Crystal; Symmetry; Functional; Result
K2S3O6; Pnma; r²SCAN; calculated band gap 4.05 eV
plutonium monosulfide; R-3m; r²SCAN; net spin moment 0.00 μB per atom